DFT results

Compound & Symmetry & Case & Method & Remark & Result \\
\hline
oxygen-deficient Ga-doped rutile TiO$_2$ (2 Ti-site Ga and 1 O vacancy in 8 f.u.) & - & lowest-energy arrangement considered, (101) film with in-plane lattice parameters fixed to those of MoO$_2$, SG P1 & r2SCAN+rVV10 & not checked against measurements; for one orientation of the dopants & average Ga bond length 1.940 Å; minimum bond length around Ga 1.864 Å; effective coordination number (ECN) of gallium 4.8; maximum gallium offset with respect to its site in the ideal structure 0.42 Å; average Ti bond length 1.944 Å; minimum bond length around Ti 1.731 Å \\
a single Ge adatom on bare TiN(100) & - & - & r2SCAN+rVV10 & - & nearest-neighbor N distance at the lowest-energy site 1.94 Å; adsorption height at the most stable site, measured from the clean surface's topmost atom 1.78 Å; QTAIM (Bader) charge at the minimum-energy site -0.25 e; adatom spin moment magnitude (Hirshfeld) at the preferred adsorption site 0.00 μB \\
cubic nickel monoaluminide (NiAl) & Pm$\bar{3}$m & neutral Va$_\text{Al}$, element-rich limits at μ$_i$ = μ$_i$(pure element) or where a vacancy formation energy reaches zero, other compounds neglected & RPBE on r2SCAN geometries & not checked against measurements; the vacancy reconstructs & formation energy in the Ni-rich limit 0.81 eV; formation energy in the Al-rich limit 1.86 eV \\
gas-phase reaction e + CFBrI$_2$ → CBrI$_2$ + F⁺ + 2e & - & - & r2SCAN-D4//ωB97X-D3(BJ) & - & thermodynamic energy threshold E$_{thr}$ at 0 K 21.71 eV \\
decomposition of adsorbed Ru(CH3)Cl3 to adsorbed RuCl3 and adsorbed CH3 on the Ru(0001) surface & - & - & rev-vdW-DF2 & this method missed its lab check; further bonds break past the saddle & activation energy from the adsorbed reactant 0.46 eV \\
Si substituting for Co at the coincidence interface of B20 CoSi(001) with TiN(001) & - & 4:9 surface-cell coincidence at 0° rotation, TiN strained by -2.4% and -2.4%, one antisite atom per 0.77 nm² & RPBE & the same calculation in r2SCAN missed its lab check; an idealized interface, with no sites tried inside the TiN; the interface was relaxed in a higher electronic state; the host has moments that may be an artifact & Rice–Wang change in the work of separation per antisite atom on the CoSi fracture surface (negative if embrittling) -0.44 eV \\
Si$_{0.5}$Ge$_{0.5}$(100)-(2×1) with one Cl per dimer atom & - & etch step (*Ge)GeCl3 → *GeCl + GeCl2(g) (GeCl2 leaving; once the site has reacted with 2 Cl2), starting site geometry: one Ge bound to Cl (2.17 Å), Cl (2.17 Å), Cl (2.18 Å) and Ge (2.57 Å), cell area: 1.22 nm² & rev-vdW-DF2//r2SCAN+rVV10 & r2SCAN+rVV10 missed its lab check on barriers; a lower path may exist; includes the strain of a crowded layer; one random arrangement of the alloy & activation energy barrier 0.28 eV; reverse barrier from the adsorbed products 0.76 eV; overall barrier height with desorption, max(E$_j$ − E$_i$) for state j after state i 0.45 eV \\
P42/nmc tetragonal ZrO$_2$, Gd on 6.25% of cation sites, compensating O vacancies on 1.56% of O sites & - & in-plane cell vectors of the polar phase's (111) plane scaled by +1% biaxial strain, own orientation of lowest energy, one special quasi-random Zr$_{30}$Gd$_2$O$_{63}$ cell & PBEsol & not checked against measurements & shortest pseudocubic lattice parameter 5.105 Å; intermediate pseudocubic lattice parameter 5.115 Å; longest pseudocubic lattice constant 5.206 Å \\
the aqueous cleavage of the Al-N bond of [Al(OH)3-NH2]⁻ (a cluster model of AlN in an alkali) by HF & - & 3 further explicit waters, etchant at 1 mol/L, a path on which the metal first binds the new group & LC-ωPBE-D3(BJ)/SMD//B3LYP-D4 & this method missed its lab check; the metal has fewer neighbors than in many solids, so may react far more easily than its film; the metal may hold too few waters; ωB97M-V's barriers on metals are below measured ones & effective activation Gibbs energy at 25 °C (maximum rise above the lowest preceding minimum, reactants included) 16.2 kJ mol⁻¹; log10 of the Eyring rate constant per bond (s⁻¹) at 25 °C and 1 M etchant 9.9 \\
elementary step NH$_2$NH* → NHNH* + H* on the N-terminated (10$\bar{1}$1) surface of ε-phase TaN & - & - & harmonic transition-state theory on RPBE//rev-vdW-DF2 & - & log10 of the forward rate coefficient in s⁻¹ at 200 °C 8.5; log10 of the forward rate coefficient in s⁻¹ at 300 °C 9.3; log10 of the forward rate coefficient in s⁻¹ at 400 °C 9.8; log10 of the site-normalized backward rate constant in s⁻¹ at unit coverages, 300 °C -4.8 \\
h-BN-like bulk AlN (layers kept flat) with 2.08% cation-site Be and 2.08% anion-site O substitution & - & no applied stress, one SQS realization with cell contents Al$_{47}$BeN$_{47}$O & r2SCAN+rVV10 & not checked against measurements & unit-cell edge length a 3.286 Å; c-axis length 4.128 Å \\
N(CH$_3$)$_2$* → CH$_3$NCH$_2$* + H* on the Al-terminated Al$_3$Ti(110) surface & - & - & rev-vdW-DF2 & not checked against measurements & ΔE of reaction with adsorbates at infinite separation 0.84 eV \\
orthorhombic HfO$_2$ (Pca21, No. 29) with 6.25% of its cations replaced by Al, one (001) cation plane being filled before the adjacent one is started, and 1.56% of its O sites left vacant to balance the charge & - & free of stress, Hf$_{30}$Al$_2$O$_{63}$ per cell, coherent 180° polarization switching through the tetragonal (t) phase & HSE06 on r2SCAN+rVV10 geometries & not checked against measurements; the tetragonal structure is distorted & polarization reversal barrier 63.0 meV per formula unit \\
gas-phase dissociative ionization e⁻ + SiF3(OMe) → SiF3⁺ + OCH3 + 2 e⁻ & - & - & PBE0-D3(BJ)//ωB97X-D3(BJ) & not checked against measurements & thermodynamic energy threshold E$_{thr}$ at 0 K 14.32 eV \\
monoclinic HfO2 & P21/c & N on O's site next to Si on Hf's site, charge +3, at a 3-fold site of O, C1 symmetry & RPBE at r2SCAN's lattice & - & ⟨d(N–O)⟩ over 2 O neighbors of the defect N 1.444 Å; ⟨d(Si–O)⟩ over 3 O neighbors of the defect Si 1.752 Å \\
MoS$_2$ in the monolayer limit & - & one impact of a neutral 35 eV Ar atom, incident along the normal, aimed at a point 0.1 Å from the middle of the widest gap between the top atoms, on a line that passes 1.73 Å from S at the top and 1.87 Å from S at the top, slab at 0 K, at the moment of the greatest force on the projectile & r2SCAN molecular dynamics & one trajectory, not a mean & instantaneous force on the projectile 14.7 eV/Å; separation between the projectile and its nearest S neighbour 1.96 Å; depth z of the projectile (z = 0 at the topmost host atom, z > 0 below) -0.68 Å; projectile kinetic energy E$_k$ 21.90 eV \\
silanol-terminated SiO$_2$ (α-cristobalite, (101) face) with 4.9 single ≡Si–OH sites per nm² & - & N atom (in C9H16HfN2; bonded to 2 C and Hf) of the adsorbed product of the step O-Hf(C5H5)(NMe2)2* + H → O-Hf(C5H5)(NMe2)(NMeCH2)* + H2 (earlier: HfCp(NMe2)3 binds at O-H and loses NMe2 as HNMe2), adsorbed at a surface density of 0.61 × 10¹⁴ per cm² & PBEsol ΔSCF on r2SCAN+rVV10 geometries & not checked against measurements; the product may have lower forms & N 1s core-level shift relative to N bonded to 2 C and one Hf in gas-phase CpHf(NMe2)3 1.05 eV \\
gas-phase reaction MoF6 + Si(NH2)(OSiH3)3 → Mo(NHSi(OSiH3)3)F5 + HF & - & second reactant: a molecular model of an amino group on oxide; surface modeled: silicon oxynitride & ωB97X-D3(BJ) & - & length of the newly formed Mo–N bond in the first product 1.89 Å; first-product Mayer bond order for the newly created Mo–N bond 1.31; Mo Hirshfeld charge (first product) 1.08 e; new H–F bond length in the second product 0.93 Å; MBO of the newly formed H–F bond in product 2 0.97 \\
reaction Co(CO)3(NO)(g) + 9/2 SiH2Cl2(g) → CoSi2(s) + 5/2 SiCl2(g) + 3 CO(g) + 4 HCl(g) + NH3(g) + H2O(g) & - & - & ωB97M(2) with measured sublimation enthalpies and rev-vdW-DF2's formation energy of the solid & the same calculation in ωB97M-V missed its lab check & enthalpy of reaction at 298 K 5.52 eV \\
the third transition state in the aqueous cleavage of the Si-N bond of Si(NHSiH3)(NH2)2-NHSiH3 (a cluster model of silicon nitride) by HF with H3O⁺ & - & 3 further explicit waters, etchant at 1 mol/L, its parts already together, associative path; at this point: H transfer & B3LYP-D4/C-PCM & - & Si–N(leaving group) distance 1.819 Å; unsigned wavenumber of the imaginary mode 474 cm-1 \\
polar o-ZrO$_2$ co-doped with cation-site La (12.5%) and anion-site F (6.25%) & - & no applied stress, one SQS realization with cell contents Zr$_{28}$La$_4$O$_{60}$F$_4$ & HSE06 on r2SCAN+rVV10 geometries & not checked against measurements & computed band gap (counting any defect levels) 5.45 eV \\
cubic titanium difluoride (TiF$_2$) & Fm$\bar{3}$m & - & r2SCAN+rVV10//rev-vdW-DF2 & not checked against measurements; open d shells are described poorly without a U & formation energy -3.27 eV atom⁻¹ \\
silicon (100) surface in the 2×1 reconstruction with one fluorine atom at each end of every dimer & - & etch step (*O)(*Si)(*SiF)SiF + HF(g) → (*Si)(*SiF)SiF2···*OH (HF adding across the Si-O back bond; O inserted in one of its back bonds), cell area 1.18 nm² & HSE06-D3(BJ)//r2SCAN+rVV10 with a ωB97M-V cluster correction & not checked against measurements & energy change on adsorption of the intact reactant (negative if bound) -0.36 eV; relative energy of the product (separated reactants = 0) 0.38 eV \\
β-silicon nitride & - & Cr$_\text{Si}$, charge -1, spin 3/2, about Cs symmetry, nucleus: Cr with 4 N at 1.89 to 1.91 Å, part of the defect and with the most spin & DD-PBE0 on HSE06 geometries & not checked against measurements; the sign means little, as η is near 1 & C$_Q$(⁵³Cr) 32.4 MHz \\
gaseous TiEt & - & - & PBE0-D3(BJ) & a ground state's spin is unsure & interatomic distance between the central titanium atom and the carbon atom of the ligand 2.111 Å; IAO atomic charge at the Ti center 0.44 e; net Bader charge on the Ti center 0.57 e \\
a vacancy of Ti in amorphous Ti38B25N37 & - & mean over sites & RPBE on r2SCAN geometries & not checked against measurements; a learned potential made the glass; sites were chosen for an easy hop of the host's atom & Ti–vacancy exchange barrier for a neighbouring Ti atom 1.16 eV \\
gas-phase NbOCl$_3$ fragmenting into NbCl$_3$ and atomic oxygen & - & - & PBE0-D3(BJ)//ωB97X-D3(BJ) & not checked against measurements & bond strength (BDE, 0 K) 7.29 eV \\
amorphous In-Ga-Zn-O (In:Ga:Zn = 3:1:2) & - & In atom (bonded to 5 O and 1 H; to 6 O without the defect; 1.99 Å from the defect) at an O vacancy holding one H (charge +1; as H on metal; the missing O was bonded to 2 In, 1 Ga and 1 Zn; nearest metals In at 2.0 Å, In at 2.2 Å, Ga at 2.3 Å, Zn at 2.9 Å and Ga at 3.3 Å) & r2SCAN & not checked against measurements; a learned potential made the glass; without the cell's charged background, about 0.2 eV higher per unit of positive charge; with the core hole its sign may differ & initial-state contribution to the In 1s binding energy shift from the average over In atoms in the defect-free film -0.18 eV; change in the atom's initial-state In 1s binding energy on introducing the defect 0.07 eV \\
a-Ga$_2$O$_3$ & - & H atom (neighbours Ga at 1.52 Å (which has 4 O); nearest O at 2.35 and 2.52 Å) at an O vacancy holding one H (charge 0; as H on metal; the missing O was bonded to 3 Ga; nearest metals Ga at 1.8 Å, Ga at 1.8 Å, Ga at 2.5 Å, Ga at 3.1 Å and Ga at 3.4 Å) & HSE06 on r2SCAN geometries & a learned potential made the glass; this form is never the stable one in HSE06 & integrated s spin density within the atom's PAW sphere 0.007 electrons \\
breaking of the silicon-silicon bond in Si(SiH$_3$)$_2$(OH)-SiH$_3$ (a molecular model of silicon) by liquid water & - & 4 additional explicit water molecules, pure water, associative mechanism & ωB97M-V/SMD//B3LYP-D4 & this method missed its lab check; the change with temperature is unreliable & effective activation Gibbs energy at 80 °C (maximum rise above the lowest preceding minimum, reactants included) 112.1 kJ mol⁻¹; base-10 logarithm of the per-bond Eyring rate (s⁻¹) in neat water at 80 °C -3.7; effective activation Gibbs energy at 160 °C (maximum rise above the lowest preceding minimum, reactants included) 126.7 kJ mol⁻¹; base-10 logarithm of the per-bond Eyring rate (s⁻¹) in neat water at 160 °C -2.3 \\
amorphous In-Ga-Zn-O (In:Ga:Zn = 1:1:2) & - & In atom (with a share of the trapped electrons; neighbours O at 2.16, 2.23, 2.34 and 2.62 Å; nearest metal Zn at 2.73 Å; 3.13 Å from the defect) at interstitial H (charge -1; as a hydroxyl; nearest metals Zn at 2.4 Å, Ga at 2.6 Å, Ga at 2.7 Å, Zn at 3.0 Å and Ga at 3.0 Å) & r2SCAN & such values missed their lab check, which had only other elements; a learned potential made the glass; metals trap two of the electrons, and in HSE06 such forms are almost never as stable as charge +1 & ¹¹⁵In C_Q -407 MHz; EFG asymmetry parameter η 0.29 \\
clean W(110) & - & surface W atom (bonded to H and 10 W; level with the adsorbate-free surface's top heavy atom) beside reacted SiH3(NiPr2) (split into C6H16NSi (on W) and H (on W)), adsorbed at a surface density of 0.88 × 10¹⁴ per cm² & r2SCAN ΔSCF on r2SCAN+rVV10 geometries & its lab check passed, but had no case like this; other products may be lower & BE(W 4f7/2) relative to the Fermi edge with single-line experimental calibration 31.17 eV; W 4f7/2 chemical shift referenced to the substrate's own W 4f7/2 line -0.23 eV; W 4f7/2 XPS shift due to initial-state effects, measured from the substrate's own peak -0.07 eV; final-state contribution to the W 4f7/2 core-level shift relative to the substrate peak -0.16 eV \\